Computed values

crystal; symmetry; system; method; remark; result
Ba2Au4ZnGe3; P-4m2, No. 115; neutral zinc antisite on the gold site (site 2 of 3), supercell size: 30 atoms; GGA-PBEsol; -; average DOS within approximately ±0.4 eV of the Fermi level 0.428 states/eV per atom
Y6AsSe5; C2/m; neutral As-on-Se antisite (site 2 of 3), 36-atom cell; HSE; -; average DOS within approximately ±0.4 eV of the Fermi level 0.375 states/eV per atom
Hf2AlN MAX phase; P63/mmc; neutral N-on-Al antisite, 32-atom cell; HSE; -; average DOS within approximately ±0.4 eV of the Fermi level 0.289 states/eV per atom
Ni5PdGe3; Amm2, No. 38; -; r²SCAN; -; "average DOS within approximately ±0.4 eV of the Fermi level 0.395 states/eV per atom; alloy formation enthalpy from the P-62m parent compounds Pd2Ge and Ni2Ge 43.90 meV/atom"
Sr2Pt3Ga4Sn; P-4m2, No. 115; -; SCAN+rVV10; -; average DOS within approximately ±0.4 eV of the Fermi level 0.447 states/eV per atom
MgHfPd2; P6_3/mmc, No. 194; -; LAK; -; average DOS within approximately ±0.4 eV of the Fermi level 0.549 states/eV per atom
CrPd14Te; P4/mmm, No. 123; neutral missing palladium atom (site 4 of 5), supercell size: 32 atoms; GGA-PBEsol; -; "average DOS within approximately ±0.4 eV of the Fermi level 1.205 states/eV per atom; DOS spin polarization near EF 18.72 %; maximum atom-resolved spin moment 2.982 Bohr magnetons"
Ba2Ga3Si; Fmmm; As substituting for Si, 1 in 4; optB88-vdW; -; average DOS within approximately ±0.4 eV of the Fermi level 0.445 states/eV per atom
ordered In3Se0.75S0.25; R-3m, No. 166; -; r2SCAN+rVV10; -; average DOS within approximately ±0.4 eV of the Fermi level 0.358 states/eV per atom
Sc4BiAs2; P21/m; Sn substituting for Bi, 1 in 4; HSE; -; average DOS within approximately ±0.4 eV of the Fermi level 0.430 states/eV per atom
BaCaCuAl; R3m, No. 160; zinc replacing aluminum, 1-in-7 replacement; r²SCAN; -; average DOS within approximately ±0.4 eV of the Fermi level 0.853 states/eV per atom
ZrNbSi2As2; P4mm, No. 99; hafnium replacing zirconium, 1-in-4 replacement; HSE; -; average DOS within approximately ±0.4 eV of the Fermi level 0.218 states/eV per atom
Ru5NiPt2; C2/m, No. 12; -; r²SCAN; -; "average DOS within approximately ±0.4 eV of the Fermi level 1.180 states/eV per atom; alloy formation enthalpy from the C2/m parent compounds Ru5Pt3 and Ru5Ni3 14.73 meV/atom"
MnRh3Ga2; P-3m1, No. 164; -; HSE; -; "average DOS within approximately ±0.4 eV of the Fermi level 0.162 states/eV per atom; DOS spin polarization near EF 6.25 %; maximum atom-resolved spin moment 4.214 Bohr magnetons"
ZrMoN2; P-6m2, No. 187; fluorine replacing nitrogen (next to 3 Mo and 2 Zr), 1-in-16 replacement; DFT-LDA; -; average DOS within approximately ±0.4 eV of the Fermi level 0.438 states/eV per atom
ordered Ba2IrAl0.5Ga0.5; Pm, No. 6; -; r2SCAN+SOC; -; average DOS within approximately ±0.4 eV of the Fermi level 0.890 states/eV per atom
ordered PtSSe0.5Te0.5; P3m1, No. 156; antimony replacing tellurium (site 2 of 2), 1-in-6 replacement; rev-vdW-DF2; -; average DOS within approximately ±0.4 eV of the Fermi level 0.213 states/eV per atom
HfZr2Cu; P4/mmm; neutral Zr interstitial, 32-atom cell; r²SCAN; -; average DOS within approximately ±0.4 eV of the Fermi level 0.942 states/eV per atom
CaCoPdGe2; I-4m2, No. 119; -; vdW-DF-cx; -; "average DOS within approximately ±0.4 eV of the Fermi level 0.654 states/eV per atom; DOS spin polarization near EF -5.78 %; maximum atom-resolved spin moment 0.704 Bohr magnetons"
Ti3WMo2B4; Amm2; neutral B vacancy (site 1 of 3), 30-atom cell; r²SCAN; -; average DOS within approximately ±0.4 eV of the Fermi level 0.417 states/eV per atom
MnGaGe; P4/nmm, No. 129; lead replacing germanium, 12.5% Pb doping; r²SCAN; -; "average DOS within approximately ±0.4 eV of the Fermi level 0.437 states/eV per atom; DOS spin polarization near EF -27.40 %; net spin magnetization integrated over the cell 26.68 Bohr magnetons; maximum atom-resolved spin moment 3.571 Bohr magnetons"
Ca3Pd2In3Ge; P31m, No. 157; neutral indium antisite on the calcium site, supercell size: 27 atoms; HSE; -; average DOS within approximately ±0.4 eV of the Fermi level 0.311 states/eV per atom
Cu2Al5; R-3m, No. 166; neutral missing aluminum atom (next to 9 Al and 3 Cu), supercell size: 49 atoms; GGA-PBEsol; -; average DOS within approximately ±0.4 eV of the Fermi level 0.353 states/eV per atom
Ti2Ir2Au; P4/mbm, No. 127; neutral iridium self-interstitial, supercell size: 30 atoms; r2SCAN+D3(BJ)+SOC; -; average DOS within approximately ±0.4 eV of the Fermi level 0.528 states/eV per atom
Pd7InSb2; I4/mmm; neutral Sb vacancy, 30-atom cell; r²SCAN; -; average DOS within approximately ±0.4 eV of the Fermi level 0.386 states/eV per atom
CrMn2Ni5; I4/mmm; -; DFT-LDA; doubtful; "average DOS within approximately ±0.4 eV of the Fermi level 1.130 states/eV per atom; DOS spin polarization near EF 10.82 %; maximum atom-resolved spin moment 2.567 Bohr magnetons"
YZrPSe; R3m, No. 160; neutral missing phosphorus atom, supercell size: 28 atoms; BLYP; -; average DOS within approximately ±0.4 eV of the Fermi level 0.503 states/eV per atom
Ti4AlAsN2; P-6m2, No. 187; neutral missing nitrogen atom, supercell size: 32 atoms; GGA-PBEsol; -; average DOS within approximately ±0.4 eV of the Fermi level 0.547 states/eV per atom
Hf2ZrC2N; P3m1, No. 156; -; DFT-LDA; -; average DOS within approximately ±0.4 eV of the Fermi level 0.172 states/eV per atom
HfCoGe; P-62c, No. 190; -; GGA-PBEsol; -; average DOS within approximately ±0.4 eV of the Fermi level 0.453 states/eV per atom
TiNbMoAl5; P4/mmm, No. 123; neutral aluminum antisite on the molybdenum site, supercell size: 32 atoms; LAK; -; average DOS within approximately ±0.4 eV of the Fermi level 0.432 states/eV per atom
Y2Sc4Ge3O2; I4/mmm, No. 139; neutral missing yttrium atom, supercell size: 33 atoms; HSE; -; average DOS within approximately ±0.4 eV of the Fermi level 0.308 states/eV per atom